Calculated properties

1. Sr<sub>4</sub>Ba<sub>2</sub>N<sub>3</sub>H<sub>3</sub> (C2/m), biaxial ε<sub>∥</sub> = +1%, (010) plane: HSE06 cell volume per atom 21 A^3/atom
2. In<sub>5</sub>N<sub>3</sub>As<sub>2</sub> (I4/mmm), at 12 gigapascals: r²SCAN density of electronic states g(E) within roughly 0.2 eV on either side of the Fermi level 0.205 states/eV per atom
3. CoTi (Pm-3m), biaxial ε<sub>∥</sub> = -1%, (110) plane: MEAM (force field) cell volume per atom 12 A^3/atom
4. Tl14Mn2O9 (P3): PBE+U formation energy per atom -0.9 eV atom⁻¹
5. In<sub>2</sub>PdIr<sub>2</sub>MnTi<sub>2</sub> (P-4m2): r²SCAN cell volume per atom 16 A^3/atom
6. Sn<sub>2</sub>NiCu<sub>4</sub>Ag (Pm), biaxial ε<sub>∥</sub> = -1%, (010) plane: WC density of electronic states g(E) within roughly 0.2 eV on either side of the Fermi level 0.384 states/eV per atom, E<sub>strain</sub> 1.788 meV/atom, average in-plane stress (σ<sub>xx</sub> + σ<sub>yy</sub>)/2 (tensile > 0) -1.943 GPa
7. Sc<sub>2</sub>Ge<sub>3</sub> (Immm): PET-MAD-S 1.6 (machine-learned potential) lowest Γ-point phonon frequency excluding acoustic modes (imaginary reported as negative) -51.72 1/cm
8. Ga<sub>2</sub>Ni<sub>4</sub>GdLa (P-6m2): PBEsol+SOC net magnetic moment μ 0.9 μB per atom
9. GeSiO3 (Pm-3m): r²SCAN lowest photon energy hν with α ≥ 10 μm⁻¹ 3.787 eV, reflectance at 589 nm 20.37 %, index of refraction n for 589 nm light 2.645, extinction coefficient at 589 nm 0.000, index of refraction n for 193 nm light 2.014, extinction coefficient at 193 nm 1.786
10. Li4Sr4Bi3Sb (I4mm), +1.5% uniaxial strain along [100]: evGW0@r²SCAN calculated minimum direct band gap 1.398 eV
11. CuK<sub>5</sub>O<sub>2</sub>Te (P4/mmm): PBEsol cell volume per atom 28 A^3/atom
12. Ag<sub>2</sub>PdY<sub>3</sub> (P4/mmm): MACE-MPA-0 (machine-learned potential) cell volume per atom 24 A^3/atom
13. NaSr<sub>2</sub>O<sub>2</sub>I (R-3m), in the Sr<sub>2</sub>AgO<sub>2</sub>I lattice: SevenNet-l3i5 (machine-learned potential) single-crystal elastic constant C44 1.24 GPa, Poisson's ratio (Voigt–Reuss–Hill average) 0.422
14. L12 SnPt<sub>3</sub> (Pm-3m), uniaxial ε_[111] = +2%, ε<sub>⊥</sub> = 0: PBEsol density of electronic states g(E) within roughly 0.2 eV on either side of the Fermi level 0.312 states/eV per atom, average electron speed at the Fermi level 2.981 10⁵ m/s, E<sub>strain</sub> 6.202 meV/atom, σ (uniaxial, tension positive) 6.046 GPa
15. Mn<sub>2</sub>CaP<sub>2</sub> (I4/mmm), nonmagnetic calculation: PBEsol density of electronic states g(E) within roughly 0.4 eV on either side of the Fermi level 1.008 states/eV per atom, energy relative to the FM-initialized state 51.92 meV per Mn atom
16. SnZnMn<sub>6</sub>N<sub>2</sub> (P4/mmm): PBEsol density of electronic states g(E) within roughly 0.2 eV on either side of the Fermi level 0.765 states/eV per atom, electron spin polarization in an energy window around E<sub>F</sub> -28.38 %, largest on-site spin moment 1.077 Bohr magnetons, magnetocrystalline anisotropy energy (positive for an easy axis) -0.013 meV/atom, MCA energy density (+ easy axis, − easy plane) -0.198 MJ/m³, M<sub>orb</sub> for the most magnetic atomic species 0.022 Bohr magnetons